Simulation summary

According to HSE06 on r2SCAN+rVV10 geometries, a free-standing (101) film of 8 cation layers cut from polar orthorhombic (Pca21) HfO2 (polar axis c, with 1 H2O taken up on each face and 1 × (H⁺ taken off on the positive face and H⁺ added on the negative face) per 36 Å² cell) (remark: not checked against measurements; sensitive to the arrangement of H) has a vacuum-level shift on going from the negatively to the positively polarised face of -0.23 eV and an ionization energy shift with respect to the bare film (referenced to the bulk band edge, average of both faces) of -0.28 eV.
According to r2SCAN on r2SCAN+rVV10 geometries, an unsupported 2-cation-layer (001) slab cleaved from ferroelectric o-Hf0.5Zr0.5O2 (Pca21) (c-axis polarization, alternating hafnium and zirconium planes, uptake of 1 OH⁻ per 26 Å² on the positive face and as many H⁺ on the negative face) (remark: not checked against measurements; it may have no barrier to the lower form; sensitive to the arrangement of H; only metastable) has a vacuum-level shift on going from the negatively to the positively polarised face of 0.38 eV.
According to r2SCAN on r2SCAN+rVV10 geometries, an unsupported 4-cation-layer (001) slab cleaved from ferroelectric o-ZrO2 (Pca21) (c-axis polarization, per 27 Å² cell: 1 extra OH⁻ on the positive side, 1 extra H⁺ on the negative side) (remark: not checked against measurements; sensitive to the arrangement of H) has a vacuum-level shift on going from the negatively to the positively polarised face of -0.07 eV.